Q: What does HSE give for silicon-site niobium (NbSi) in non-crystalline Si<sub>33.33</sub>O<sub>66.67</sub> (site average) (remark: this method failed its lab check; a learned potential made the glass; HSE06 spreads holes too much in silica)?
A: The U_eff (q = 0) is 2.13 eV.

Task: estimate the HSE result for interstitial H in amorphous Nb2O5 (mean over sites) (remark: this method failed its lab check; a learned potential made the glass; only 2 of 6 sites gave a value).
Answer: U_eff (q = 0) 0.17 eV

Q: What does HSE give for silicon-site carbon (CSi) in non-crystalline Si<sub>42.86</sub>N<sub>57.14</sub> (at.%) (site average) (remark: this method failed its lab check in oxides; a learned potential made the glass; only 3 of 6 sites gave a value)?
A: The U_eff (q = -1) is -0.41 eV.

Task: estimate the HSE result for a copper interstitial defect (Cu<sub>i</sub>) in non-crystalline Al<sub>25</sub>Hf<sub>12.5</sub>O<sub>62.5</sub> (site average) (remark: this method failed its lab check; a learned potential made the glass; only 2 of 6 sites gave a value).
Answer: U_eff (q = +2) 2.64 eV